Simulation summary

## Cu2WO4 (space group P-1)
r²SCAN results
remark: without LO-TO splitting
highest Γ-point phonon frequency: 928 cm-1